Simulation summary

According to MS0, C1 Ca2 La4 N1 Sn2 [I4/mmm] has an atomic volume of 26 Å³ per atom.